First-principles data

Calculations on Co incorporated on the Si sublattice in 4H-silicon carbide (4H polytype, charge -2, spin 3/2, on the hexagonal site of Si, about C3v symmetry, nucleus: Si with 4 C at 1.82 to 1.91 Å, 3.07 Å from the atom with the most spin, mean of 6 alike) with hybrid DFT (HSE06) yield a net spin within the atom's Voronoi cell of 0.014 electrons, a s-orbital spin population in the atom's PAW sphere of 0.001 electrons and a d contribution to the site's PAW-sphere spin magnetisation of 0.004 electrons.